CH₂C(O)CHC(CH₂)O/Ru(101̄1) adsorption system; RPBE//rev-vdW-DF2 (remark: the same calculation in rev-vdW-DF2 missed its lab check); formation energy E_f with respect to gaseous CH₄, H₂O and H₂ 6.00 eV